At the r2SCAN+U+rVV10 level, KNiCrF6 [P-31c, #163] (remark: the magnetic order is undecided) shows a magnetic moment per atom of 0.11 μ_B/atom.
At the HSE06 level, Be(HCO3)(OH) [P21] shows a magnetic moment per atom of 0.00 μ_B/atom.
At the r2SCAN+U level, Sr2NiRhO6 [R-3, #148] shows a magnetic moment per atom of 0.00 μ_B/atom.
According to r2SCAN, NdZn3 [Pnma, #62] (remark: 4f moments left out) has a magnetic moment per atom of 0.00 μ_B/atom.
At the r2SCAN+U level, Tl2HfF6 [Fm-3m] shows a magnetic moment per atom of 0.00 μ_B/atom.
At the r2SCAN level, ScPd2Zn [Fm-3m, #225] shows a magnetic moment per atom of 0.00 μ_B/atom.
At the r2SCAN+rVV10 level, Rb2Co3Se4 [Ibam, #72] shows a magnetic moment per atom of 0.00 μ_B/atom.
At the r2SCANh level, lithium magnesium germanate [Pmn21, #31] shows a magnetic moment per atom of 0.00 μ_B/atom.
At the r2SCAN level, double perovskite Ca2InOsO6 shows a magnetic moment per atom of 0.00 μ_B/atom.
According to r2SCAN, Lu2Rh3Ge [R-3m, #166] has a magnetic moment per atom of 0.00 μ_B/atom.
At the r2SCAN level, Ru2NbIn [Fm-3m, #225] shows a magnetic moment per atom of 0.00 μ_B/atom.
According to r2SCAN, EuB2O3F2 [Pnma, #62] has a magnetic moment per atom of 0.88 μ_B/atom.
According to r2SCAN, SrCa(CO3)2 [P21/c, #14] has a magnetic moment per atom of 0.00 μ_B/atom.
At the r2SCAN level, Th3CuSb6 [P4/nmm, #129] shows a magnetic moment per atom of 0.00 μ_B/atom.
According to r2SCAN, Na2CrS2 [Cmc21] has a magnetic moment per atom of 0.00 μ_B/atom.
At the r2SCAN+U level, K2NiPdF6 [P4/mmm, #123] shows a magnetic moment per atom of 0.00 μ_B/atom.
According to r2SCAN, Na2MgRuH6 [Fm-3m, #225] has a magnetic moment per atom of 0.00 μ_B/atom.
According to r2SCAN, LiScHf2N4 [I-4m2, #119] has a magnetic moment per atom of 0.00 μ_B/atom.
At the r2SCAN level, YNb4Mn2Fe6 [P6/mmm] (remark: the magnetic order is undecided) shows a magnetic moment per atom of 0.00 μ_B/atom.
According to PBE, Cs2YbMgF6 [Fm-3m, #225] has a magnetic moment per atom of 0.00 μ_B/atom.
According to HSE06, KY(SO4)2 [R-3] has a magnetic moment per atom of 0.00 μ_B/atom.
According to r2SCAN+U, Yb2VO4 [Pbca, #61] has a magnetic moment per atom of 0.14 μ_B/atom.
According to r2SCAN, SrLaNi2O4 [I4/mmm, #139] (remark: the magnetic order is undecided) has a magnetic moment per atom of 0.00 μ_B/atom.
According to LDA, Mg8Zr2As3Se7 [P-6m2] (remark: the magnetic order is undecided) has a magnetic moment per atom of 0.01 μ_B/atom.
At the r2SCAN level, CsAuSc2S4 [P-3m1, #164] shows a magnetic moment per atom of 0.00 μ_B/atom.
According to PBEsol, CoAsTe [P21/c, #14] has a magnetic moment per atom of 0.00 μ_B/atom.
According to PBE, Li6Cu3Ga [P-6m2, #187] has a magnetic moment per atom of 0.00 μ_B/atom.
According to HSEsol, Rb2Al2Se3S [C2, #5] has a magnetic moment per atom of 0.00 μ_B/atom.
At the r2SCAN+rVV10 level, RbKTe [P63/mmc, #194] shows a magnetic moment per atom of 0.00 μ_B/atom.
According to r2SCAN, Yb2NiGa [Amm2, #38] has a magnetic moment per atom of 0.00 μ_B/atom.
According to r2SCAN+U, EuCr2O4 [P2/c] has a magnetic moment per atom of 1.00 μ_B/atom.
According to r2SCAN+U+rVV10, Rb3Mn2Cl7 [I4/mmm, #139] has a magnetic moment per atom of 0.00 μ_B/atom.